DFT results

## a free-standing (112) film of 8 cation layers cut from tetragonal (P42/nmc) Hf0.5Zr0.5O2, indexed on a 3.6 × 3.6 × 5.2 Å cell, Hf and Zr in alternate planes, with 1 H2O taken up on each face per 37 Å² cell
r2SCAN+rVV10 results
remark: the same calculation in HSE06 missed its lab check; it may have no barrier to the lower form; sensitive to the arrangement of H; only metastable; the k-mesh can miss a band edge
bulk-based ionization potential (IP) of the surface with higher E<sub>vac</sub>: 8.00 eV
ionisation potential from the bulk valence band maximum at the lower-vacuum-level face: 7.78 eV

## unsupported 6-cation-layer HfO<sub>2</sub> (001) slab cleaved from the tetragonal P42/nmc phase, top and bottom surfaces each with 1 additional O bonded as peroxide per 25 Å² in-plane cell, indices in the 3.6 × 3.6 × 5.2 Å basis
one-shot HSE06 on r2SCAN+rVV10 orbitals and geometries results
remark: this method missed its lab check; it may have no barrier to the lower form; only metastable; the k-mesh can miss a band edge
bulk-based ionization potential (IP) of the surface with higher E<sub>vac</sub>: 9.01 eV
ionisation potential from the bulk valence band maximum at the lower-vacuum-level face: 8.90 eV

## unsupported 8-cation-layer ZrO<sub>2</sub> (110) slab cleaved from the monoclinic P21/c phase, 1 NH<sub>3</sub>(ads) per side per cell, cell area 39 Å²
r2SCAN+rVV10 results
remark: the same calculation in HSE06 missed its lab check; sensitive to the arrangement of H; the k-mesh can miss a band edge
mean bulk-based ionization potential (IP) of the top and bottom surfaces: 4.88 eV